{"formula": "splitting of Zn(C2H5)2* into Zn(C2H5)* and C2H5* on the (0001) face of ruthenium with preadsorbed chlorine at 5.9 × 10¹⁴ cm⁻²", "case": "1.02 nm² of surface per periodic cell", "xc": "RPBE//rev-vdW-DF2", "remark": "no saddle was found on the path; the clean surface's value is doubtful", "change in energy of the proposed path's highest point on going from the clean to the covered surface, both measured from the gas [eV]": 0.48}
{"formula": "baddeleyite-type HfO2", "case": "substitutional nitrogen impurity at the oxygen site next to interstitial copper, charge +2, on the O site with 3 Hf at 2.04 to 2.14 Å, atom: Hf with 6 O at 2.04 to 2.22 Å, 1 N at 2.16 Å and 1 Cu at 2.56 Å, 2.2 Å from the defect", "xc": "HSE06 ΔSCF on r²SCAN geometries", "remark": "such values missed their lab check, which had only other elements; the frozen core may make Hf's shifts 10 to 20% too large", "Hf 4f BE shift vs. pristine crystal [eV]": 0.16}
{"formula": "monoclinic ZrO2", "sg": "P21/c", "case": "N on O's site, charge +2, at a 3-fold site of O, C1 symmetry", "xc": "PBEsol at r²SCAN's lattice", "d(N–O) at the defect [Å]": 1.376}
{"formula": "missing O atom near the interface of a HfO2 film on Si(001)", "case": "depth 2.7 Å into a-HfO2 above interface 1, the upper Si(001) face", "xc": "hybrid DFT (HSE06)", "remark": "one site in one model; shallow levels aren't counted; a nearby site is lower; a lower state of another sort isn't counted; a lower structure may be missing", "stable charge state throughout the Si band gap [e]": 2}
{"formula": "cleavage of Si-C in SiF3-C6H5(aq) under acid hydrolysis by H3O⁺, cluster model of an as-deposited or plasma-exposed low-k dielectric film", "case": "extra explicit waters: 3, etchant: 1 M, mechanism: associative", "xc": "ωB97M-V/SMD//B3LYP-D4", "remark": "this method missed its lab check; probably too high, as the hydronium must stay beside the bond", "maximum Gibbs energy rise from the reactants or any minimum to a later transition state at 25 °C [kJ mol⁻¹]": 147.9, "log10 of the pseudo-first-order Eyring rate constant per bond in s⁻¹ at 25 °C and 1 mol/L etchant": -13.1, "log10 k_Eyring (second order, per bond, k in L mol⁻¹ s⁻¹, dilute limit, 25 °C)": -13.1}
{"formula": "cubic In2O3", "case": "substitutional zirconium impurity at the indium site next to interstitial fluorine, charge +1, spin 1/2, on the In site with 6 O at a mean 2.19 Å, about C1 symmetry, nucleus: F with 1 Zr at 2.09 Å, 1 In at 2.17 Å and 1 O at 2.23 Å, part of the defect, 2.23 Å from the atom with the most spin", "xc": "PBEsol on HSE06 geometries", "remark": "a lower, rearranged state exists", "Voronoi atomic spin population ρ [electrons]": 0.087}
{"formula": "amorphous In-Ga-Zn-O (In:Ga:Zn = 2:1:3)", "case": "In atom (neighbours O at 2.08, 2.10, 2.15, 2.23, 2.25 and 2.43 Å; nearest metal Zn at 2.83 Å; 2.58 Å from the defect) at interstitial H (charge +1; as a hydroxyl; nearest metals In at 2.6 Å, Ga at 2.6 Å, In at 2.7 Å, In at 3.1 Å and In at 3.2 Å)", "xc": "HSE06 on r²SCAN geometries", "remark": "such values missed their lab check, which had only other elements; a learned potential made the glass; includes a lasting rearrangement of the glass", "¹¹⁵In NQCC (C_Q) [MHz]": 265, "electric-field-gradient (EFG) asymmetry η": 0.59}
{"formula": "Cu3Au", "sg": "Pm-3m", "case": "cleavage on the (111) plane, L12 structure, cut between atomic planes 2.16 Å apart, with Cu and Au outermost on both sides", "xc": "DFT (r2SCAN)", "remark": "not checked against measurements", "relaxed W_sep (1×1 cell, total for the two surfaces) [J/m2]": 2.63, "rigid decohesion energy (sum over both surfaces, no relaxation) [J/m2]": 2.67, "theoretical cohesive strength for rigid-block separation [GPa]": 19.2, "displacement jump at peak traction [Å]": 0.49, "rigid W_sep per broken bond [eV]": 0.34}
{"formula": "the reaction Al(CH3)2Cl* → Al(CH3)Cl* + CH3* on Al-terminated γ-TiAl(110) precovered with 6.6 I per nm²", "case": "1.37 nm² cell", "xc": "optB88-vdW//rev-vdW-DF2", "remark": "the same calculation in rev-vdW-DF2 missed its lab check on clean surfaces' barriers; the saddle has no imaginary mode on a rigid slab; the surface itself rearranges; the layer rearranges into a higher form than its reference, and a lower one may exist; may include a further rebuilding of the surface", "transition-state energy relative to the gas-phase reactant [eV]": 1.43}
{"formula": "β-Si3N4(0001) (6.0 OH/nm², 6.0 NH/nm²)", "case": "F atom (bonded to B) of intact adsorbed BF3, surface coverage 0.67 nm⁻²", "xc": "HSE06 ΔSCF on r²SCAN+rVV10 geometries", "remark": "not checked against measurements; the surface is metastable, as it has a lower form; a bond of the surface opens", "F 1s binding energy shift relative to F bonded to B in gas-phase BF3 [eV]": -4.09}
{"formula": "a shorted capacitor of polar (Pca21) Hf0.5Zr0.5O2 (001) between RuAl(110) electrodes", "case": "8 cation planes thick, ordered alloy, CsCl-type RuAl strained to fit the film, abrupt single-domain model, polarization counted from cubic fluorite, with 1/2 H added for each outermost cation at its top interface, polarized toward the top interface, planes counted from the interface that the polarization points away from", "xc": "r²SCAN+rVV10", "remark": "not checked against measurements", "mean cation Bader charge q_Bader in cation plane 1 [e]": 2.50, "mean cation Bader charge q_Bader in cation plane 2 [e]": 2.67, "mean cation Bader charge q_Bader in cation plane 3 [e]": 2.67, "mean cation Bader charge q_Bader in cation plane 4 [e]": 2.67, "mean cation Bader charge q_Bader in cation plane 5 [e]": 2.67, "mean cation Bader charge q_Bader in cation plane 6 [e]": 2.67}
{"formula": "Si(111), with one OH on each top Si atom", "case": "ordered monolayer of the aminosilane C14H16F17NSi (O-H* + R-SiMe2(NMe2) → O-SiMe2R* + HNMe2, R = 1H,1H,2H,2H-perfluorodecyl), Γ = 2.61 molecules nm⁻², 1/cell", "xc": "BEEF-vdW on rev-vdW-DF2 geometries", "remark": "not checked against measurements", "ΔE_rxn per molecule (vs uncoated surface + gas, negative if favourable) [eV]": -1.40}